Crystal; System; Theory; Calculated VBM–CBM gap [eV]; measured
4H-silicon carbide; +2.4% axial strain along [1-100] at fixed cross-section; PBE0@PBE; 3.71; unstrained SiC (4H, P63mc): band gap 3.26 eV (below 5 K)